Crystal  Case  Functional  Remark  C_Q (e²qQ/h) of ¹¹⁵In [MHz]  Quadrupolar asymmetry
amorphous InGaZnO4 cooled from the melt at 3 K/ps  In atom (with a share of the trapped electrons; neighbours O at 2.09, 2.13, 2.16, 2.23 and 2.38 Å; nearest metal In at 2.88 Å; 2.01 Å from the defect) at an O vacancy (charge 0; the missing O was bonded to 3 In; nearest metals In at 1.9 Å, In at 2.0 Å, In at 2.1 Å, Zn at 2.9 Å and Ga at 3.4 Å)  LAK on r2SCAN geometries  such values missed their lab check, which had only other elements; a learned potential made the glass  -124  0.57